First-principles data

crystal	system	theory	remark	result
hydroxylated α-cristobalite SiO2(101) (single silanols, 4.9 OH/nm²)	band of the skeletal bend at CH bonded to two C and Hf (the lower in wavenumber of 2 such; 2 modes per cell) at the reacting site after the step O-H* + Hf(MeCp)2Me(OMe) → O-Hf(MeCp)2(OMe)* + CH4, 1.6 nm² cell	r²SCAN+rVV10	such values missed their lab check in r2SCAN+rVV10; the product may have lower forms	mean harmonic wavenumber weighted by IR intensity 625 cm-1; harmonic wavenumber with deuterium substituted for hydrogen 556 cm-1
bare Si(100), with buckled dimers (p(2×2))	band of the Mo-O stretch of O bonded to Mo and Si (mixed with the skeletal bend at Si bonded to O and three Si; one mode per cell) at the reacting site after the step MoO2Cl2 → MoO2Cl* + Cl*, 1.2 nm² cell	r²SCAN+rVV10	the product may have lower forms	vibrational frequency in the harmonic approximation 598 cm-1
β-Si3N4(0001) with 6.0 NH2 and 6.0 NH per nm²	band of the symmetric N-H stretch of weakly hydrogen-bonded NH2 bonded to Si (one mode per cell) at the reacting site after the step N-H* + SiMe3Cl → N-SiMe3* + HCl, 1.5 nm² cell	r²SCAN+rVV10	such values missed their lab check in r2SCAN+rVV10; the product may have lower forms	vibrational frequency in the harmonic approximation 3515 cm-1; harmonic wavenumber with deuterium substituted for hydrogen 2541 cm-1
4H-SiC	defect pair of an oxygen interstitial defect and interstitial carbon (O_i–C_i), 4H polytype, charge +2, Cs symmetry, local vibrational mode: the 4th highest of 6 found about its light atoms, mostly of atoms other than the defect's C and O, in a phonon gap	DFT (r2SCAN)	its lab check passed, but had no case like this; further local modes may be missing	vibrational frequency in the harmonic approximation 710 cm-1; harmonic vibrational frequency with carbon-13 substituted for carbon-12 at a neighboring site 1.39 Å from the defect's carbon atom 697 cm-1
hydroxyl-terminated monoclinic HfO2(-111) with 2.3 terminal and 2.3 bridged OH per nm²	band of the Hf-O stretch of OH bonded to Hf and Zn (mixed with the skeletal bend at Zn bonded to C and two O; one mode per cell) at the reacting site after the step O-H* + ZnEt2 → O-ZnEt* + C2H6, 1.3 nm² cell	DFT (PBEsol)	such values missed their lab check in r2SCAN+rVV10; the product may have lower forms	vibrational frequency in the harmonic approximation 468 cm-1
hydroxylated α-Al2O3(0001) surface with 15.3 bridging OH groups per nm²	band of the rock of CH3 bonded to O (2 modes per cell) at the reacting site after the step O-H* + Hf(MeCp)2Me(OMe) → O-Hf(MeCp)2(OMe)* + CH4, 1.4 nm² cell	r²SCAN+rVV10	such values missed their lab check in r2SCAN+rVV10; the product may have lower forms	mean harmonic wavenumber weighted by IR intensity 1178 cm-1; harmonic wavenumber with deuterium substituted for hydrogen 906 cm-1
otherwise clean GaN(10-10)	band of the bend of GaH bonded to three N (mixed with the skeletal bend at NH bonded to three Ga; one mode per cell) at the reacting site before the step H* + H* → H2(g) (at two bonded surface atoms (Ga-H and N-H)), 1.3 nm² cell	r²SCAN+rVV10	-	vibrational frequency in the harmonic approximation 643 cm-1
bare Ru(0001) surface	band of the bend of CH bonded to two C and Ru (mixed with the C-C stretch of CH bonded to two C and Ru; the highest in wavenumber of 7 such; one mode per cell) at the reacting site after the step aniline → NHPh* + H* (aniline dissociates at a bond to H), 1.0 nm² cell	DFT (PBEsol)	such values missed their lab check in r2SCAN+rVV10; the product may have lower forms	vibrational frequency in the harmonic approximation 1364 cm-1